Computed values

r2SCAN meta-GGA run on Ni3Ge4 (nickel germanide) (C2/m) finished: average energy of a set of vacancies = 1.04 eV
r2SCAN meta-GGA run on Mn5Ga3 intermetallic (Cmmm) finished: average energy of a set of vacancies = 1.15 eV
r²SCAN+rVV10 run on NaTaSb2 (sodium tantalum antimonide) (R-3m) finished: average energy of a set of vacancies = 1.20 eV
r2SCAN meta-GGA run on anticotunnite dimagnesium silicide finished: average energy of a set of vacancies = 1.20 eV
r2SCAN meta-GGA run on YGe3 (yttrium germanide) (Pm-3m) finished: average energy of a set of vacancies = -0.12 eV
r²SCAN+rVV10 run on BaSn2Bi intermetallic (Cm) finished: average energy of a set of vacancies = 0.51 eV
r2SCAN meta-GGA run on AcCdIn2 intermetallic (Pnma) finished: average energy of a set of vacancies = 1.26 eV
r2SCAN meta-GGA run on MgNiSb2 (magnesium nickel antimonide) (P-3m1) finished: average energy of a set of vacancies = 0.42 eV
r2SCAN meta-GGA run on MnCo6Al5 intermetallic (Cmmm) finished: average energy of a set of vacancies = 1.55 eV
r2SCAN meta-GGA run on Rh2AlGe2 (rhodium aluminum germanide) (P-3m1) finished: average energy of a set of vacancies = 1.25 eV
r2SCAN meta-GGA run on GaZr4N3 (gallium zirconium nitride) (P63/mmc) finished: average energy of a set of vacancies = 1.53 eV
r2SCAN meta-GGA run on NaLi6Au5 intermetallic (Immm) finished: average energy of a set of vacancies = 0.33 eV
r2SCAN meta-GGA run on CaCu2Al5 intermetallic (Immm) finished: average energy of a set of vacancies = 1.11 eV
r2SCAN meta-GGA run on Sc2In intermetallic (P63/mmc) finished: average energy of a set of vacancies = 1.45 eV
r2SCAN meta-GGA run on Ca2AuZn intermetallic (Amm2) finished: average energy of a set of vacancies = 0.96 eV
r2SCAN meta-GGA run on ErCu8Al4 intermetallic (I4/mmm) finished: average energy of a set of vacancies = 1.51 eV
r²SCAN+rVV10 run on Y4Ni3Bi8 intermetallic (P-4m2) finished: average energy of a set of vacancies = 0.47 eV
r2SCAN meta-GGA run on ScNi5 intermetallic (P6/mmm) finished: average energy of a set of vacancies = 1.66 eV
r2SCAN meta-GGA run on Dy5InAl2 intermetallic (I4/mcm) finished: average energy of a set of vacancies = 1.73 eV
r2SCAN meta-GGA run on LaGaAl3 intermetallic (I4mm) finished: average energy of a set of vacancies = 0.71 eV
r2SCAN meta-GGA run on Ti5Rh6Cu intermetallic (Immm) finished: average energy of a set of vacancies = 1.02 eV
r2SCAN meta-GGA run on Li2CuGa2 intermetallic (R-3m) finished: average energy of a set of vacancies = 0.22 eV
r2SCAN meta-GGA run on Mn2Co3Ga intermetallic (Cmmm) finished: average energy of a set of vacancies = 1.11 eV
r2SCAN meta-GGA run on La2Zn5Al intermetallic (Cmcm) finished: average energy of a set of vacancies = 1.40 eV
r2SCAN meta-GGA run on W5Si3-type pentavanadium trisilicide finished: average energy of a set of vacancies = 1.62 eV
r2SCAN meta-GGA run on Pd5Al3 intermetallic (I4/mmm) finished: average energy of a set of vacancies = 0.58 eV
r2SCAN meta-GGA run on Fe5Al6 intermetallic (I4/mmm) finished: average energy of a set of vacancies = 1.00 eV
r2SCAN meta-GGA run on Sc2Ti3Ge4 (scandium titanium germanide) (P21/c) finished: average energy of a set of vacancies = 2.09 eV
r2SCAN meta-GGA run on W2Tc3Al intermetallic (P4/mmm) finished: average energy of a set of vacancies = 2.35 eV
r2SCAN meta-GGA run on Sc2Mg intermetallic (Cmcm) finished: average energy of a set of vacancies = 1.79 eV
r2SCAN meta-GGA run on FeNi4 (I4/m) finished: average energy of a set of vacancies = 1.59 eV
r2SCAN meta-GGA run on Y2MgNi2 intermetallic (Cmmm) finished: average energy of a set of vacancies = 1.66 eV